DFT results

At the r²SCAN level, Zn$_3$CuPd$_{12}$ (P4/mmm) shows a palladium 4d density of states at the Fermi energy per eV per palladium atom of 1.13, a copper 3d density of states at the Fermi energy per eV per copper atom of 0.15 and a zinc 3d density of states at the Fermi energy per eV per zinc atom of 0.013.